Simulation summary

| crystal | system | theory | remark | stable charge q between the valence and conduction band edges of a-InGa3Zn2O8 [e] |
|---|---|---|---|---|
| regular Al atom (as a self-trapping site) near the interface of amorphous Al2O3 on amorphous InGa3Zn2O8 | 1.8 Å into the amorphous Al2O3 from interface 1, at a site bonded to 4 O | HISS | one site in one model; shallow levels aren't counted | 0.00 |